{"compound": "RaHBr", "space_group": "P4/nmm", "method": "r2SCAN+rVV10 shifted to the HSE06 gap", "ordinary refractive index at 589 nm": 1.95, "refractive index at 589 nm for light polarized along c": 1.94}
{"compound": "RhTe6Cl3", "space_group": "R-3c", "method": "r2SCAN+rVV10 shifted to the HSE06 gap", "ordinary refractive index at 589 nm": 4.06, "refractive index at 589 nm for light polarized along c": 4.43}
{"compound": "BaSb2Te4", "space_group": "Cmcm", "method": "r2SCAN+rVV10 shifted to the HSE06 gap", "refractive index na at 589 nm": 4.05, "refractive index along the b axis at 589 nm": 4.29, "refractive index at 589 nm for light polarized along c": 6.34}
{"compound": "TlAg(SO4)2", "space_group": "C2/m", "method": "r2SCAN shifted to the HSE06 gap", "refractive index along the b axis at 589 nm": 1.85, "principal refractive index at 589 nm (43° from a)": 1.85, "RI at 589 nm (42° from the c axis)": 2.01}
{"compound": "Rb2CuBr3", "space_group": "Pnma", "method": "r2SCAN+rVV10 shifted to the HSE06 gap", "refractive index na at 589 nm": 1.77, "refractive index along the b axis at 589 nm": 1.80, "refractive index at 589 nm for light polarized along c": 1.76}
{"compound": "BiTeI", "space_group": "P3m1", "method": "r2SCAN+rVV10 shifted to the HSE06 gap", "ordinary refractive index at 589 nm": 4.61, "refractive index at 589 nm for light polarized along c": 3.91}
{"compound": "V2Mo2O11", "space_group": "R-3m", "method": "r2SCAN+rVV10 shifted to the HSE06 gap", "ordinary refractive index at 589 nm": 3.31, "refractive index at 589 nm for light polarized along c": 3.16}
{"compound": "Lu2TiO5", "space_group": "Cmcm", "method": "r2SCAN shifted to the HSE06 gap", "refractive index na at 589 nm": 1.99, "refractive index along the b axis at 589 nm": 2.03, "refractive index at 589 nm for light polarized along c": 2.04}
{"compound": "AgSbOS", "space_group": "Pbcm", "method": "r2SCAN shifted to the HSE06 gap", "refractive index na at 589 nm": 3.00, "refractive index along the b axis at 589 nm": 2.97, "refractive index at 589 nm for light polarized along c": 3.37}
{"compound": "Na2NbOF5", "space_group": "Cm", "method": "r2SCAN shifted to the HSE06 gap", "RI at 589 nm (35° from the c axis)": 1.50, "refractive index along the b axis at 589 nm": 1.50, "principal refractive index at 589 nm (36° from a)": 1.67}
{"compound": "Na3IrCl7", "space_group": "Cm", "method": "r2SCAN+rVV10 shifted to the HSE06 gap", "RI at 589 nm (31° from the c axis)": 1.82, "refractive index along the b axis at 589 nm": 2.10, "principal refractive index at 589 nm (37° from a)": 2.60}
{"compound": "CsLi2LaI6", "space_group": "R-3", "method": "r2SCAN shifted to the HSE06 gap with spin–orbit coupling", "ordinary refractive index at 589 nm": 1.86, "refractive index at 589 nm for light polarized along c": 1.83}
{"compound": "Li4Sr3Sn2N6", "space_group": "C2/m", "method": "r2SCAN shifted to the HSE06 gap", "RI at 589 nm (46° from the c axis)": 2.35, "principal refractive index at 589 nm (42° from a)": 2.47, "refractive index along the b axis at 589 nm": 2.50}
{"compound": "C4H6N4O4", "space_group": "P-1", "method": "r2SCAN+rVV10 shifted to the HSE06 gap", "principal refractive index at 589 nm (53° from a)": 1.48, "index of refraction at 29° to the b-axis for a wavelength of 589 nm": 1.84, "principal refractive index at 589 nm (43° from a)": 2.11}
{"compound": "K3Na(SO3)2", "space_group": "P-3m1", "method": "r2SCAN shifted to the HSE06 gap", "ordinary refractive index at 589 nm": 1.63, "refractive index at 589 nm for light polarized along c": 1.56}
{"compound": "LiMnVO4", "space_group": "Cmcm", "method": "r2SCAN+U shifted to the HSE06 gap", "refractive index na at 589 nm": 2.17, "refractive index along the b axis at 589 nm": 2.23, "refractive index at 589 nm for light polarized along c": 2.13}
{"compound": "CuCrW2O8", "space_group": "C2/c", "method": "r2SCAN+U shifted to the HSE06 gap", "refractive index along the b axis at 589 nm": 3.13, "RI at 589 nm (17° from the c axis)": 3.47, "principal refractive index at 589 nm (16° from a)": 3.95}
{"compound": "Ba2GeS5", "space_group": "Cm", "method": "r2SCAN+rVV10 shifted to the HSE06 gap", "principal refractive index at 589 nm (26° from a)": 2.32, "refractive index along the b axis at 589 nm": 2.39, "RI at 589 nm (11° from the c axis)": 2.39}
{"compound": "C15H17N5O2", "space_group": "P-1", "method": "r2SCAN+rVV10 shifted to the HSE06 gap", "principal refractive index at 589 nm (18° from a)": 1.66, "principal refractive index at 589 nm approximately along b*": 1.74, "RI at 589 nm (31° from the c axis)": 1.88}
{"compound": "Hg2IrBr8", "space_group": "C2/m", "method": "r2SCAN+rVV10 shifted to the HSE06 gap", "principal refractive index at 589 nm (26° from a)": 1.49, "refractive index along the b axis at 589 nm": 2.07, "RI at 589 nm (25° from the c axis)": 2.34}
{"compound": "CsAcO2", "space_group": "R-3m", "method": "r2SCAN shifted to the HSE06 gap", "ordinary refractive index at 589 nm": 1.94, "refractive index at 589 nm for light polarized along c": 1.89}
{"compound": "Cd3SeS2", "space_group": "Fdd2", "method": "r2SCAN+rVV10 shifted to the HSE06 gap", "refractive index na at 589 nm": 2.62, "refractive index along the b axis at 589 nm": 2.63, "refractive index at 589 nm for light polarized along c": 2.62}
{"compound": "Cd2P2O7·2H2O", "space_group": "P-1", "method": "r2SCAN shifted to the HSE06 gap", "index of refraction at 26° to the b-axis for a wavelength of 589 nm": 1.65, "RI at 589 nm (30° from the c axis)": 1.66, "principal refractive index at 589 nm (15° from a)": 1.67}
{"compound": "V3O5F3", "space_group": "Cc", "method": "r2SCAN+U shifted to the HSE06 gap", "refractive index along the b axis at 589 nm": 2.35, "RI at 589 nm (22° from the c axis)": 2.60, "principal refractive index at 589 nm (21° from a)": 2.66}
{"compound": "Cu2GaAlTe4", "space_group": "I-4", "method": "r2SCAN+rVV10 shifted to the HSE06 gap", "ordinary refractive index at 589 nm": 3.62, "refractive index at 589 nm for light polarized along c": 3.66}
{"compound": "Cu3OF5", "space_group": "Pc", "method": "r2SCAN shifted to the HSE06 gap", "principal refractive index at 589 nm (53° from a)": 3.09, "RI at 589 nm (32° from the c axis)": 3.24, "refractive index along the b axis at 589 nm": 3.39}
{"compound": "ZrMoO4", "space_group": "C2/m", "method": "r2SCAN+U shifted to the HSE06 gap", "principal refractive index at 589 nm (12° from a)": 2.29, "index of refraction at 34° to the b-axis for a wavelength of 589 nm": 2.37, "RI at 589 nm (32° from the c axis)": 2.60}
{"compound": "CsCr2ThO8", "space_group": "P-1", "method": "r2SCAN+U shifted to the HSE06 gap", "RI at 589 nm (38° from the c axis)": 2.00, "principal refractive index at 589 nm (21° from a)": 2.17, "index of refraction at 19° to the b-axis for a wavelength of 589 nm": 2.34}
{"compound": "Na2CuHgBr6", "space_group": "P1", "method": "r2SCAN+rVV10 shifted to the HSE06 gap", "index of refraction at 45° to the b-axis for a wavelength of 589 nm": 2.04, "principal refractive index at 589 nm (19° from a)": 2.25, "RI at 589 nm (41° from the c axis)": 2.34}
{"compound": "Na3B3O5(OH)2", "space_group": "Pnma", "method": "r2SCAN shifted to the HSE06 gap", "refractive index na at 589 nm": 1.54, "refractive index along the b axis at 589 nm": 1.47, "refractive index at 589 nm for light polarized along c": 1.55}
{"compound": "Ti2Ni2InBi", "space_group": "I-42d", "method": "r2SCAN shifted to the HSE06 gap", "ordinary refractive index at 589 nm": 4.43, "refractive index at 589 nm for light polarized along c": 4.32}
{"compound": "ScNb3S6", "space_group": "P6322", "method": "r2SCAN shifted to the HSE06 gap", "ordinary refractive index at 589 nm": 5.02, "refractive index at 589 nm for light polarized along c": 3.60}